Calculated properties

[DD-RSH-CAM] SrVO2(SeO3)F (Pbca), N on O's site, site 8c at 0.23 0.04 0.06 (remark: further charges may be stable): transition level above valence band (0/-1) = 3.57 eV, transition level below conduction band (0/-1) = 2.77 eV
[r2SCAN with HSE06 band edges] Ag2BiSbSe4 (Imma), Pb incorporated on the Bi sublattice: transition level above valence band (0/-1) = 0.00 eV, transition level below conduction band (0/-1) = 0.66 eV
[HSE06] BaAu2SnS4 (C222_1), H interstitial (remark: further charges may be stable): transition level above valence band (+1/-1) = 1.05 eV, transition level below conduction band (+1/-1) = 0.43 eV
[DD-RSH-CAM] tetragonal strontium titanium trioxide, O vacancy, site 4a at 0 0 0.25 (remark: further charges may be stable; By its imaginary polar vibration the perfect crystal would distort at 0 K, and these numbers are for the undistorted form): transition level above valence band (+2/+1) = 4.31 eV, transition level below conduction band (+2/+1) = 0.00 eV, transition level above valence band (+1/0) = 4.31 eV, transition level below conduction band (+1/0) = 0.00 eV
[DD-RSH-CAM] BaSiN2 (Cmce), P incorporated on the Si sublattice: transition level above valence band (+1/-1) = 3.83 eV, transition level below conduction band (+1/-1) = 0.97 eV
[r²SCAN] monoclinic zirconium(IV) oxide (P2_1/c), Ca–F complex (Ca_Zr–F_O) (remark: the host may rearrange around Ca_Zr–F_O(+1)): transition level above valence band (+1/-1) = 0.35 eV
[r²SCAN] rhombohedral lanthanum aluminium oxide (R-3c), H–H complex (H_i–H_i) (remark: at or just beyond a band edge in HSE06): transition level above valence band (0/-2) = 4.63 eV
[HSE06] ZnTaO3F (P-1), Co incorporated on the Zn sublattice: transition level above valence band (+2/+1) = 0.01 eV, transition level below conduction band (+2/+1) = 5.96 eV, transition level above valence band (+1/0) = 1.78 eV, transition level below conduction band (+1/0) = 4.19 eV, transition level above valence band (0/-1) = 5.36 eV, transition level below conduction band (0/-1) = 0.62 eV